O incorporated on the F sublattice (OF) in Sn(PF6)F (space group P1) (1a site (0.03, 0.95, 0.43), most favorable growth conditions for the defect) was studied in r²SCAN+rVV10 with HSE06 band edges, where its defect formation energy at mid-gap equals 0.68 eV.

Ca incorporated on the La sublattice (CaLa) in cubic lanthanum(III) oxide (24d site (0.28, 0, 0.25), growth conditions most favorable to the defect) was studied in r²SCAN with HSE06 band edges (remark: further charges may be stable), where its defect formation energy at mid-gap equals 0.12 eV.

Mg incorporated on the Sc sublattice (MgSc) in SrSc2F8 (space group C2/m) (at the chemical potential limit most favorable to the defect) was studied in r²SCAN with HSE06 band edges (remark: further charges may be stable), where its defect formation energy at mid-gap equals -0.60 eV.

Within r²SCAN with HSE06 band edges, Nd on Ba's site in Ba3Al(BO3)3 (space group R-3) (in the growth that favours it most) is found to have a defect formation energy at mid-gap of 0.38 eV.

Within r²SCAN with HSE06 band edges, Al on Ti's site in Zn2TiO4 (space group P4322) (in the growth that favours it most) is found to have a defect formation energy at mid-gap of 0.54 eV.

Within r²SCAN with HSE06 band edges, Mn incorporated on the Cd sublattice (MnCd) in CdBeS2 (space group Pna21) (at the chemical potential limit most favorable to the defect) (remark: further charges may be stable) is found to have a defect formation energy at mid-gap of 0.10 eV.

Within r²SCAN with HSE06 band edges, a Ba-on-Te antisite defect (BaTe) in Ba2P2TeO9 (space group P-1) (at the chemical potential limit most favorable to the defect) is found to have a defect formation energy at mid-gap of 0.95 eV.

Within r²SCAN with HSE06 band edges, Mn on Zn's site in RbZn4(BO3)3 (space group P2/c) (site 4g at 0.21 0.33 0.56, in the growth that favours it most) is found to have a defect formation energy at mid-gap of 0.12 eV.

Within r²SCAN with HSE06 band edges, Ho incorporated on the Mg sublattice (HoMg) in Mg2Ti3O8 (space group P63mc) (2b site (1/3, 2/3, 0.39), under the growth conditions most favorable for the defect) (remark: further charges may be stable) is found to have a defect formation energy at mid-gap of -1.38 eV.

A H interstitial defect (H(i)) in Ba4TiN4 (space group P-1) (in equilibrium with the host's decomposition products) was studied in r²SCAN with HSE06 band edges, where its defect formation energy at mid-gap equals 0.22 eV.

Within r²SCAN with HSE06 band edges, Eu on Sr's site in SrSiO3 (space group Pm-3m) (in the growth that favours it most) is found to have a defect formation energy at mid-gap of -0.59 eV.

Within r²SCAN with HSE06 band edges, N incorporated on the O sublattice (NO) in LaZnPO (space group P4/nmm) (at the chemical potential limit most favorable to the defect) is found to have a defect formation energy at mid-gap of 0.99 eV.

Within r²SCAN with HSE06 band edges, Al incorporated on the Zn sublattice (AlZn) in La2ZnPdO6 (space group P21/c) (in equilibrium with the host's decomposition products) (remark: further charges may be stable) is found to have a defect formation energy at mid-gap of 0.49 eV.

Within r²SCAN with HSE06 band edges, Hf on Mg's site in Mg2HfO4 (space group C2/m) (in the growth that favours it most) (remark: further charges may be stable) is found to have a defect formation energy at mid-gap of -2.34 eV.

A Ge self-interstitial (Ge(i)) in barium tetragermanate (space group P321) (at the chemical potential limit most favorable to the defect) was studied in r²SCAN with HSE06 band edges (remark: The perfect crystal gains by a distortion that a defect or a carrier set off in another calculation, so it is probably unstable at 0 K, and these numbers are for the undistorted form), where its defect formation energy at mid-gap equals 1.07 eV.

Gd on Y's site in Y2Mo4O15 (space group P21/c) (in the growth that favours it most) was studied in r²SCAN with HSE06 band edges, where its defect formation energy at mid-gap equals 0.07 eV.